DFT results

formula & case & theory & Mg-C distance (center to ligand) [Å] & Mg-O distance [Å] & Cp-Mg-O angle [degrees] \\
\hline
gaseous MgCp(OSiMe3) & name: (cyclopentadienyl)(trimethylsiloxo)magnesium & ωB97X-D3(BJ) & 2.299 & 1.791 & 180 \\